Computed values

Cu3Al2S6 (space group R3) was studied in r2SCAN, where its mean atomic volume equals 19.2 Å^3/atom. Within PBE+U, SrPbTi2O6 (space group No. 107) is found to have a calculated min. direct gap of 2.368 eV. Rb2AgYCl6 (space group No. 225) was studied in PBE0@PBE, where its calculated band-gap energy equals 6.02 eV. In the lab, PdCl2 (Pnnm) shows a formation enthalpy of -189.9 kJ/mol (298 K). Within SevenNet-0 (machine-learned potential), PdCl2 (space group No. 58) (remark: doubtful: it relaxed to a cell whose proportions differ from the given one's by over 8%) is found to have a formation energy per atom of -0.53 eV/atom.